First-principles data

SrHfO3/Ba0.5Pb0.5SnO3 on La0.5Bi0.5Al0.25In0.75O3(001) / a dielectric-dependent hybrid with spin–orbit coupling / valence band step from Ba₀.₅Pb₀.₅SnO₃ to SrHfO₃ -0.495 eV / theoretical E_g(SrHfO₃) 6.360 eV / theoretical E_g(Ba₀.₅Pb₀.₅SnO₃) 3.129 eV
KTaO3/PbSnO3 on PbSnO3(001) / a dielectric-dependent hybrid with spin–orbit coupling / valence band step from PbSnO₃ to KTaO₃ -0.513 eV / theoretical E_g(KTaO₃) 3.604 eV / theoretical E_g(PbSnO₃) 3.003 eV
SrHfO₃–K₀.₅Ag₀.₅NbO₃ heterointerface, (001) orientation, at the in-plane lattice constant of SrSnO₃ / a dielectric-dependent hybrid with spin–orbit coupling / valence band step from K₀.₅Ag₀.₅NbO₃ to SrHfO₃ -0.821 eV / theoretical E_g(SrHfO₃) 6.391 eV / theoretical E_g(K₀.₅Ag₀.₅NbO₃) 2.699 eV
LaGaO₃–Sr₀.₅Pb₀.₅TiO₃ heterointerface, (001) orientation, at the in-plane lattice constant of SrTiO₃ / a dielectric-dependent hybrid with spin–orbit coupling / valence band step from Sr₀.₅Pb₀.₅TiO₃ to LaGaO₃ -1.176 eV / theoretical E_g(LaGaO₃) 5.777 eV / theoretical E_g(Sr₀.₅Pb₀.₅TiO₃) 2.535 eV
MgZnO (37.5% Mg)–ZnO heterointerface, (0001) orientation, at the in-plane lattice constant of In₀.₀₆₂₅Ga₀.₉₃₇₅N / HSE06 with spin–orbit coupling (remark: this method failed a lab check: barrier for holes) / valence band step from ZnO to Mg₀.₃₇₅Zn₀.₆₂₅O -0.353 eV
In0.3125Al0.375Ga0.3125As0.25Sb0.75/InAs on InAs(001) / HSE06 with spin–orbit coupling / valence band step from InAs to In₀.₃₁₂₅Al₀.₃₇₅Ga₀.₃₁₂₅As₀.₂₅Sb₀.₇₅ 0.409 eV / theoretical E_g(InAs) 0.300 eV
KTaO₃–BaTi₀.₇₅Ge₀.₂₅O₃ heterointerface, (001) orientation, at the in-plane lattice constant of SrTiO₃ / a dielectric-dependent hybrid with spin–orbit coupling / valence band step from BaTi₀.₇₅Ge₀.₂₅O₃ to KTaO₃ -0.572 eV / theoretical E_g(KTaO₃) 3.854 eV / theoretical E_g(BaTi₀.₇₅Ge₀.₂₅O₃) 3.415 eV
YGa0.75Sc0.25O3/YSc0.75Lu0.25O3 on SrTiO3(001) / a dielectric-dependent hybrid with spin–orbit coupling / valence band step from YSc₀.₇₅Lu₀.₂₅O₃ to YGa₀.₇₅Sc₀.₂₅O₃ -0.484 eV / theoretical E_g(YGa₀.₇₅Sc₀.₂₅O₃) 6.517 eV / theoretical E_g(YSc₀.₇₅Lu₀.₂₅O₃) 6.567 eV
AlGaN (18.75% Al)–GaN heterointerface, (0001) orientation, at the in-plane lattice constant of ZnO / HSE06 with spin–orbit coupling (remark: this method failed a lab check: barrier for holes) / valence band step from GaN to Al₀.₁₈₇₅Ga₀.₈₁₂₅N -0.095 eV
β-Al₀.₂₅In₀.₂₅Ga₁.₅O₃–β-(Al₀.₁₂₅Ga₀.₈₇₅)₂O₃ heterointerface, (001) orientation, at the in-plane lattice constant of β-Al₀.₂₅In₀.₂₅Ga₁.₅O₃ / a dielectric-dependent hybrid with spin–orbit coupling (remark: this method failed a lab check: barrier for holes) / valence band step from β-(Al0.125Ga0.875)2O3 to β-Al0.25In0.25Ga1.5O3 -0.030 eV
In₀.₃₁₂₅Ga₀.₆₈₇₅As₀.₃₇₅Sb₀.₆₂₅–In₀.₈₁₂₅Ga₀.₁₈₇₅As₀.₃₇₅Sb₀.₆₂₅ heterointerface, (110) orientation, at the in-plane lattice constant of AlSb / HSE06 with spin–orbit coupling / valence band step from In₀.₈₁₂₅Ga₀.₁₈₇₅As₀.₃₇₅Sb₀.₆₂₅ to In₀.₃₁₂₅Ga₀.₆₈₇₅As₀.₃₇₅Sb₀.₆₂₅ -0.063 eV / theoretical E_g(In₀.₃₁₂₅Ga₀.₆₈₇₅As₀.₃₇₅Sb₀.₆₂₅) 0.115 eV
La₀.₅Y₀.₅ScO₃–K₀.₅Ag₀.₅SbO₃ heterointerface, (001) orientation, at the in-plane lattice constant of La₀.₅Y₀.₅ScO₃ / a dielectric-dependent hybrid with spin–orbit coupling / valence band step from K₀.₅Ag₀.₅SbO₃ to La₀.₅Y₀.₅ScO₃ -0.673 eV / theoretical E_g(La₀.₅Y₀.₅ScO₃) 6.313 eV / theoretical E_g(K₀.₅Ag₀.₅SbO₃) 1.005 eV
LaScO₃–BaTiO₃ heterointerface, (001) orientation, at the in-plane lattice constant of LaScO₃ / a dielectric-dependent hybrid with spin–orbit coupling / valence band step from BaTiO₃ to LaScO₃ -0.345 eV / theoretical E_g(LaScO₃) 6.168 eV / theoretical E_g(BaTiO₃) 3.100 eV
InGaP (50% In)–Hg₀.₄₃₇₅Zn₀.₅₆₂₅S₀.₉₃₇₅Te₀.₀₆₂₅ heterointerface, (110) orientation, at the in-plane lattice constant of Ge / HSE06 with spin–orbit coupling / valence band step from Hg₀.₄₃₇₅Zn₀.₅₆₂₅S₀.₉₃₇₅Te₀.₀₆₂₅ to In₀.₅Ga₀.₅P 0.360 eV / theoretical E_g(In₀.₅Ga₀.₅P) 1.944 eV / theoretical E_g(Hg₀.₄₃₇₅Zn₀.₅₆₂₅S₀.₉₃₇₅Te₀.₀₆₂₅) 1.463 eV
β-Al₀.₇₅In₀.₅Ga₀.₇₅O₃–β-(Al₀.₃₇₅Ga₀.₆₂₅)₂O₃ heterointerface, (2̄01) orientation, at the in-plane lattice constant of β-AlIn₀.₂₅Ga₀.₇₅O₃ / a dielectric-dependent hybrid with spin–orbit coupling (remark: this method failed a lab check: barrier for holes) / valence band step from β-(Al0.375Ga0.625)2O3 to β-Al0.75In0.5Ga0.75O3 0.432 eV
SrGeO₃–La₀.₅Bi₀.₅AlO₃ heterointerface, (001) orientation, at the in-plane lattice constant of SrGeO₃ / a dielectric-dependent hybrid with spin–orbit coupling / valence band step from La₀.₅Bi₀.₅AlO₃ to SrGeO₃ -0.462 eV / theoretical E_g(SrGeO₃) 2.571 eV / theoretical E_g(La₀.₅Bi₀.₅AlO₃) 4.193 eV